Calculated properties

compound & symmetry & system & theory & remark & result \\
\hline
vacant Ga site with added H near the interface between amorphous HfO2 and the amorphous InGaZnO4 beneath it & - & 1.0 Å deep in a-InGaZnO4, measured from interface 1 & HSE06 & one site in one model; the defect moves or rebonds away from this site; not checked against measurements & H binding energy at fixed charge state q = -2 (free-atom reference, positive = bound) 5.04 eV \\
the gas-phase dissociation NbF5(NMe3) → NbF4(NMe3) + F & - & - & PBE0-D3(BJ)//ωB97X-D3(BJ) & not checked against measurements & D_0 5.21 eV \\
HfO2:(Y,P) in the polar Pca2₁ phase, on 6.25% and 6.25% of cation sites respectively & - & fully relaxed, one Hf28Y2P2O64 SQS, uniform shift-across (SA) switching path through Pbcm, O passing through the cation planes & HSE06 on r2SCAN+rVV10 geometries & not checked against measurements & energy barrier to polarisation reversal, ΔEb 223.2 meV per formula unit \\
H-terminated Si(100)-(2×1) (one H per dimer atom) & - & C atom (in C8H18N2Ni; bonded to 2 N and C) of the adsorbed product of the step Si-H* + Ni(iPr-amd)2 → Si-Ni(iPr-amd)* + HiPr-amd (iPr-amd = N,N'-diisopropylacetamidinato), surface coverage 0.85 nm⁻² & HSE06 ΔSCF on r2SCAN+rVV10 geometries & its lab check passed, but had no case like this; the product may have lower forms; less sure, as electrons probably drifted into a level that the hole pulls down & BE(C 1s) relative to E_vac of the surface prior to adsorption (single-line experimental calibration) 291.39 eV \\
monoclinic HfO2(-111), hydroxylated with 2.3 nm⁻² terminal OH, 2.3 nm⁻² bridging OH and 2.3 nm⁻² H2O & - & reaction O-H* + AlMe2(OiPr) → O-AlMe(OiPr)* + CH4 (first ligand exchange), 1.31 nm² surface cell & RPBE//r2SCAN+rVV10 & r2SCAN+rVV10 missed its lab check on barriers; other bonds change too & activation energy from the adsorbed state 0.73 eV \\
atomic H adsorbed on Ir(111) precovered with 2.5 Me-amd per nm² & - & 1.61 nm² cell, Me-amd: N,N'-dimethylacetamidinate & rev-vdW-DF2 & - & minimum adsorbate–surface H–Ir distance 1.60 Å \\
the first intermediate in the aqueous cleavage of the Si-O bond of SiF3-OAl(OH)3⁻ (a cluster model of a silicate of Al) by HF with H3O⁺ & - & 3 further explicit waters, etchant at 1 mol/L, its parts already together, associative path; at this point: adduct & B3LYP-D4/C-PCM & - & d(Si–O) for the bond to the leaving group 1.594 Å \\
monoclinic ZrO2 & P2_1/c, #14 & Hf–C defect pair (Hf_Zr–C_O), charge +3, spin 1/2, on the O site with 3 Zr at a mean 2.09 Å, about C1 symmetry, nucleus: Hf with 6 O at 2.03 to 2.30 Å and 1 C at 2.46 Å, part of the defect, 2.46 Å from the atom with the most spin & PBEsol on HSE06 geometries & - & spin density integrated over the atom's Voronoi cell 0.054 electrons \\
reaction Si2H6* → 2 SiH3* on Si-terminated C54-TiSi2(111) precovered with 15.4 F per nm² & - & surface cell area 1.36 nm² & RPBE//rev-vdW-DF2 & the surface itself rearranges; the layer rearranges into a lower form than its reference; it may split as it lands; the layer has a lower arrangement that the search missed; counts from the reactant's rearranged layer; the top may be too high, as its layer is in a higher form than the reactant's; may include a further rebuilding of the surface; only an estimate, as no saddle converged; the reactant is unbound in this method, so this means little & activation barrier relative to the adsorbed reactant 3.29 eV \\
reaction Mo(CH2CHCH2)Cp(CO)2* → MoCp(CO)2* + CH2CHCH2* on Mo(110) precovered with 9.1 CO per nm² & - & surface cell area 1.75 nm² & r2SCAN+rVV10//rev-vdW-DF2 & the same calculation in rev-vdW-DF2 missed its lab check on clean surfaces' barriers; the barrier may be far too high, as the path may not begin at the reactant's lowest pose; the clean surface's value is doubtful & transition-state energy relative to that on the clean surface, both referenced to the gas phase 3.29 eV \\
CoSi & P213 & B20 structure, in tension along [111], other stresses relaxed & r2SCAN & this method missed its lab check & ideal tensile strength (first maximum of the true stress) 33.4 GPa; ideal strength to Young's modulus ratio 0.097 \\
AbC CbA-stacked antiparallel heterobilayer of MgCl2 (top) and HfS2 (bottom) & - & site letters run upward, cations lowercase and anions uppercase, layers constrained to equal in-plane lattice constants & HSE06-D3(BJ) on r2SCAN+rVV10 geometries & not checked against measurements; sensitive to the layer spacing, which this method didn't relax & energy referenced to the AbC AcB stacking order 75.77 meV per unit cell \\
W2C & P-31m, #162 & Pd interstitial migration & RPBE on r2SCAN geometries & not checked against measurements & migration energy in the (001) plane 1.61 eV; migration barrier in all three dimensions 2.91 eV; highest saddle-point energy along the Pd diffusion path relative to bulk Pd 5.89 eV \\
CaF2 & Fm-3m & interstitial F next to interstitial F, in its lowest form at each charge & HSE06 & the supercell may bias an open shell's anisotropy; not checked against measurements & P_min (q = 0), lowest principal value of the elastic dipole tensor Pij (P > 0 for expansion) 6.2 eV; middle principal value of the elastic dipole tensor Pij at q = 0 (positive = expands the crystal) 8.9 eV; largest principal value of the elastic dipole tensor in charge state 0 (positive for lattice expansion) 11.3 eV \\
the reaction Al(N(CH3)2)(acac)* → Al(acac)* + N(CH3)2* on Al/Cu-terminated η2-CuAl(001) (axes b < c < a) & - & acac: acetylacetonate & rev-vdW-DF2 & the saddle has no imaginary mode on a rigid slab & d(Al–N) at the transition state for the bond being cleaved 3.41 Å; net Bader charge of the adsorbate at the transition state -2.03 e; E_ZPE(TS) − E_ZPE(IS) -0.08 eV \\
Mo on Rh(111)-supported pseudomorphic bilayer Co (one adatom) & - & - & PBEsol & functionals disagree on its spin; the added element's arrangement is assumed & E(hcp) − E(fcc) -0.370 eV \\
4H-SiC & P63mc & Ga on Si's site next to a vacancy of C, in its lowest form at each charge & HSE06 & not checked against measurements & thermodynamic transition level ε(0/-1) relative to the valence band maximum at a hydrostatic volumetric strain of -1.5% 2.489 eV; thermodynamic transition level ε(0/-1) relative to the valence band maximum at a hydrostatic volumetric strain of +1.5% 2.509 eV; ε(0/-1) − E_VBM at -2% biaxial (001) strain 2.476 eV; ε(0/-1) − E_VBM at +2% biaxial (001) strain 2.231 eV; CTL (0/-1) from the valence band edge at -1% strain, [100] uniaxial loading, most favourable orientation 2.402 eV; CTL (0/-1) from the valence band edge at +1% strain, [100] uniaxial loading, most favourable orientation 2.375 eV \\
the gas-phase abstraction Ga(C2H5)3 + CH3 → Ga(C2H4)(C2H5)2 + CH4 & - & - & transition-state theory with Eckart tunneling on PBE0-D3(BJ)//ωB97X-D3(BJ) & - & log10 rate constant (cm3 molecule-1 s-1, 100 °C, high-P limit) -16.9; log10 rate constant (cm3 molecule-1 s-1, 200 °C, high-P limit) -16.2; log10 rate constant (cm3 molecule-1 s-1, 300 °C, high-P limit) -15.7; log10 rate constant (cm3 molecule-1 s-1, 400 °C, high-P limit) -15.2 \\
initially bare Al(111), then modified (added H: 3.6 per nm²) & - & recoil ejection of AlH from the surface, kick along the outward normal to the group AlH as a whole, which has 6 Al-Al bonds to the surface and whose Al lies 1.61 Å below the highest atom, 0.83 nm² cell at 0 K, one trajectory after a recoil of 3.645 eV & r2SCAN molecular dynamics & - & kinetic energy of AlH along the surface normal at t = 10.19 fs 3.55 eV; kinetic energy of AlH along the surface normal at t = 21.2 fs 3.18 eV; kinetic energy of AlH along the surface normal at t = 33.24 fs 2.42 eV; kinetic energy of AlH along the surface normal at t = 46.35 fs 1.60 eV; kinetic energy of AlH along the surface normal at t = 61.75 fs 0.96 eV; kinetic energy of AlH along the surface normal at t = 85.95 fs 0.50 eV \\
AlAs & F-43m & recoiling As atom, bonded to 4 Al, 144-atom cell at 0 K, kicked along [0.75 0.4 1], 54° from pointing at a bonded neighbour, on a line that passes 1.4 Å from the As atom 3.8 Å ahead & r2SCAN molecular dynamics & - & maximum PKA displacement at a recoil energy of 6.91 eV 1.98 Å; maximum PKA displacement at a recoil energy of 8.29 eV 2.24 Å; maximum PKA displacement at a recoil energy of 9.95 eV 2.60 Å; maximum PKA displacement at a recoil energy of 11.9 eV 3.45 Å; maximum PKA displacement at a recoil energy of 14.3 eV 4.28 Å; maximum PKA displacement at a recoil energy of 15.7 eV 5.49 Å \\
gas-phase ion-pair formation e⁻ + Se(NEtMe)2 → Se(NEtMe)⁻ + NEtMe⁺ (rearranged) + e⁻ & - & - & ωB97M-V//ωB97X-D3(BJ) & not checked against measurements & reaction threshold energy from thermochemistry at 0 K 5.49 eV \\
InGaZnO4 & P2/m, #10 & Li–Al defect pair (Li_Zn–Al_Ga), cation-ordered cell, M = 1 μB at charge 0, M = 0 μB at charge -1 & HISS + one-dimensional multiphonon theory with HSE06 coupling & the pair isn't bound at some charges; from an extrapolated curve; near or past the s-wave limit, so it only shows fast capture; such values missed their lab check badly, and real capture can be far faster & σp (direct multiphonon, 300 K, q = -1) 2.3e-13 cm² \\
interstitial O near the interface of amorphous Al2O3 on amorphous SiO2 & - & 2.6 Å into the amorphous Al2O3 from interface 1, bonded to 1 Al + 1 Si at charge +1, bonded to 1 Al + 1 Si at charge -2 & HSE06 & one site in one model; includes a wider rearrangement of the stack; the defect moves or rebonds away from this site; not converged with the cell's size; its depth differs with its charge; this method missed its lab check & U_eff = E(q+1) + E(q−1) − 2E(q) at q = 0 -0.12 eV \\
a free-standing (101) film of 6 cation layers cut from tetragonal (P42/nmc) ZrO2 & - & indexed on a 3.6 × 3.6 × 5.2 Å cell, bare, doped with 1 Ta for Zr and 1 N for O per 45 Å² cell, dopants in the outermost cation layer & one-shot HSE06 on r2SCAN+rVV10 orbitals and geometries & not checked against measurements; the k-mesh can miss a band edge & E_vac − E_VBM at the surface closest to the dopants 7.47 eV; IP (far surface) 7.57 eV; electron affinity χ on the dopant side 2.33 eV; EA (far face) 2.43 eV; calculated band gap Eg (counting any surface states) 5.14 eV \\
Y-doped antipolar orthorhombic Pbca HfO2 with 12.5% Y on the cation sites and 3.12% charge-compensating O vacancies on the O sites & - & 0% biaxial strain relative to the polar phase's (111) plane, lowest-energy orientation for this phase, one Hf28Y4O62 SQS cell & r2SCAN+rVV10 & - & average AIM (Bader) charge of Y 2.25 e; average AIM (Bader) charge of Hf 2.72 e; average AIM (Bader) charge of O -1.37 e \\
bromine-doped 2H-WSe2 (P63/mmc) at a doping level of 6.7×10²⁰ atoms/cm³ (2.08% Se-site substitution) & - & ordered uncharged dopants in a bulk layered crystal, r2SCAN+rVV10-optimized lattice of the undoped material, spin-orbit effects ignored & TASK on r2SCAN+rVV10 geometries & the same calculation in HSE06 missed its lab check; the sampled k-points may miss some valleys & optical mass m_opt with the donors replaced by host atoms and jellium at the same free-electron count 0.566 mₑ; unscreened plasma energy Ep of the undoped host with an equal conduction-electron density on a uniform positive background 1.28 eV \\
clean (10-10) facet of AlN & - & ordered monolayer of the carboxylic acid C8H8O2 (R-COOH → RCOO* + H*, R = benzyl, H* on a surface anion), Γ = 4.32 molecules nm⁻², 2/cell & BEEF-vdW on rev-vdW-DF2 geometries & this kind of calculation missed its lab check; such changes were mostly too negative & vacuum level shift ΔE_vac on coating, excluding band bending -0.65 eV \\
Ag & Fm-3m & free-standing 1.19 nm thick (111) film, 5 atomic layers, with 6.9 H atoms/nm² adsorbed in an ordered layer on the top face & PBEsol on rescaled r2SCAN geometries & this method missed its lab check on elements' work functions & average work function of the top and bottom surfaces 4.64 eV \\
dissociation of adsorbed TiBr4 into TiBr3* and Br* on Al-terminated Al3Ti(110) bearing 3.6 CH3CH(CH2)CH3 per nm² & - & surface cell area 1.4 nm² & harmonic transition-state theory on rev-vdW-DF2 & this method missed its lab check on clean surfaces' barriers; the layer rearranges into a higher form than its reference, and a lower one may exist; may be too fast, as any rise to the separated fragments isn't counted & log10 of the reactive sticking probability at 300 °C, assuming no blocking by the layer -8.8 \\
a single Ru adatom on Au(111) under 3% of biaxial tension & - & - & r2SCAN+rVV10 & not checked against measurements; the adatom is metastable, as it's lower once it enters or rearranges the surface & surface migration energy by the hopping mechanism, easiest direction 0.114 eV \\
F-covered RuAl(110) surface with Al/Ru termination (atomic F adlayer) & - & surface cell area 1.01 nm² & rev-vdW-DF2 & - & Φ at 7.9 adsorbates per nm² 5.33 eV; mean net charge per adsorbate from Bader analysis, coverage 7.9 per nm² -0.90 e; Φ at 9.9 adsorbates per nm² 5.81 eV; mean net charge per adsorbate from Bader analysis, coverage 9.9 per nm² -0.85 e \\
NiGe & Pnma, #62 & structure type MnP, b < a < c, shear plane (101), shear direction [010], all other σij = 0 & r2SCAN & - & length of the most stretched Ni–Ni bond at 0% shear strain 2.817 Å; length of the most stretched Ni–Ni bond at 1.4% shear strain 2.838 Å; length of the most stretched Ni–Ni bond at 3.5% shear strain 2.875 Å; length of the most stretched Ni–Ni bond at 7% shear strain 2.973 Å; length of the most stretched Ni–Ni bond at 8.8% shear strain 3.060 Å; length of the most stretched Ni–Ni bond at 10.5% shear strain 3.198 Å \\